Computed values

Formula	Case	Method	Remark	Initial-state ΔBE(O 1s) vs. the O mean in the defect-free film [eV]	Initial-state contribution to the O 1s binding energy shift, referenced to the same atom with no defect present [eV]
amorphous InGaZnO4 generated with a cooling rate of 3 K/ps	O atom (bonded to 1 In, 1 Ga and 2 Zn; 2.49 Å from the defect) at an O vacancy holding two H (charge +2; as one H on metal and a hydroxyl; the missing O was bonded to 3 Ga; nearest metals Ga at 1.6 Å, Ga at 2.1 Å, Ga at 2.7 Å, Ga at 2.9 Å and In at 3.4 Å)	DFT (r2SCAN)	not checked against measurements; a learned potential made the glass; includes a lasting rearrangement of the glass; without the cell's charged background, about 0.2 eV higher per unit of positive charge; with the core hole its sign may differ	0.24	-0.02